DFT results

## monoclinic SrY5S6 (strontium yttrium sulfide) (space group C2/m)
r²SCAN results
imaginary part of the dielectric constant due to interband transitions at 3 eV: 0.94
imaginary part of the dielectric constant due to interband transitions at 5 eV: 3.4

## cubic intermetallic RuCuZnGa (space group F-43m)
r²SCAN results
imaginary part of the dielectric constant due to interband transitions at 3 eV: 8.7
imaginary part of the dielectric constant due to interband transitions at 5 eV: 7.4

## hexagonal Tb2Mn3Cu9P7 (terbium manganese copper phosphide) (space group P-6)
r²SCAN results
imaginary part of the dielectric constant due to interband transitions at 0.5 eV: 14
imaginary part of the dielectric constant due to interband transitions at 0.75 eV: 12
imaginary part of the dielectric constant due to interband transitions at 1 eV: 17
imaginary part of the dielectric constant due to interband transitions at 1.25 eV: 21
imaginary part of the dielectric constant due to interband transitions at 1.5 eV: 24
imaginary part of the dielectric constant due to interband transitions at 2 eV: 21

## tetragonal intermetallic HfNb2Mo (space group P4/mmm)
r²SCAN results
imaginary part of the dielectric constant due to interband transitions at 0.5 eV: 89
imaginary part of the dielectric constant due to interband transitions at 0.75 eV: 44
imaginary part of the dielectric constant due to interband transitions at 1 eV: 28
imaginary part of the dielectric constant due to interband transitions at 1.25 eV: 23
imaginary part of the dielectric constant due to interband transitions at 1.5 eV: 24
imaginary part of the dielectric constant due to interband transitions at 2 eV: 27